optB88-vdW on rev-vdW-DF2 geometries predicts that an ordered monolayer of the silanetriol C12H28O3Si (O-H* + R-Si(OH)3 → O-Si(OH)2R* + H2O, R = dodecyl) on Si(111), with one OH on each top Si atom (remark: this kind of calculation missed its lab check; the silanes aren't cross-linked) has a packing density with the lowest energy per molecule (out of 3.13 and 3.91) of 3.13 molecules/nm².
rev-vdW-DF2 predicts that an ordered monolayer of the phosphonic acid C4H11O3P (R-PO(OH)2 → RPO3H* + ½ H2, R = butyl) on bare Ti(0001) (remark: this kind of calculation missed its lab check; r2SCAN+rVV10's magnetism here may be an artefact; at one density or more, without spin, though the layer may be magnetic; at one density or more, a packing that reacted further is lower, so the layer may not last) has a packing density with the lowest energy per molecule (out of 3.37, 3.85 and 4.49) of 3.37 molecules/nm².
rev-vdW-DF2 gives an ordered monolayer of the carboxylic acid C7H5F9O2 (R-COOH → RCOO* + H*, R = 1H,1H,2H,2H-perfluorohexyl, H* on a surface anion) on bare rutile SnO2(110) (remark: this kind of calculation missed its lab check; sensitive to the slab's thickness) a packing density with the lowest energy per molecule (out of 1.86, 2.33 and 3.11) of 1.86 molecules/nm².
rev-vdW-DF2 gives an ordered monolayer of the carboxylic acid C7H6O2 (R-COOH → RCOO* + H*, R = phenyl, H* on a surface anion) on pristine (110) surface of rutile TiO2 (remark: this kind of calculation missed its lab check; sensitive to the slab's thickness; at one density or more, not every molecule is bonded to the surface; at one density or more, protons moved, so the layer isn't quite the equation's product) a packing density with the lowest energy per molecule (out of 2.61, 3.49 and 5.23) of 2.61 molecules/nm².
optB88-vdW on rev-vdW-DF2 geometries gives an ordered monolayer of the sulfonic acid C6H6O3S (R-SO3H → RSO3* + ½ H2, R = phenyl) on clean Au(111) (remark: this kind of calculation missed its lab check; without the herringbone reconstruction) a packing density with the lowest energy per molecule (out of 3.43, 3.92 and 4.58) of 4.58 molecules/nm².
BEEF-vdW on rev-vdW-DF2 geometries predicts that an ordered monolayer of the phosphonic acid C12H11O3P (R-PO(OH)2 → RPO3H* + ½ H2, R = biphenyl-4-yl) on clean Ag(111) (remark: this kind of calculation missed its lab check) has a packing density with the lowest energy per molecule (out of 3.47, 3.97 and 4.63) of 3.47 molecules/nm².
BEEF-vdW on rev-vdW-DF2 geometries predicts that an ordered monolayer of the amine C18H39N (R-NH2 → RNH2*, R = octadecyl) on uncoated NiAl(110) substrate (remark: this kind of calculation missed its lab check) has a packing density with the lowest energy per molecule (out of 3.46 and 4.33) of 3.46 molecules/nm².
BEEF-vdW on rev-vdW-DF2 geometries gives an ordered monolayer of the aminosilane C15H36N2Si (O-H* + R-SiMe2(NMe2) → O-SiMe2R* + HNMe2, R = 11-aminoundecyl) on hydroxylated α-Al2O3(0001), with 15.3 bridging OH per nm² (remark: this kind of calculation missed its lab check) a packing density with the lowest energy per molecule (out of 2.04, 2.56 and 3.41) of 2.04 molecules/nm².